L10 AgPd by EAM (force field) -> ΔE_mix vs. Fm-3m Ag and Fm-3m Pd 76.51 meV per atom
AgPd3 (space group Pm-3m) by DFT (LDA) (remark: doubtful) -> ΔE_mix vs. Fm-3m Ag and Fm-3m Pd -13.68 meV per atom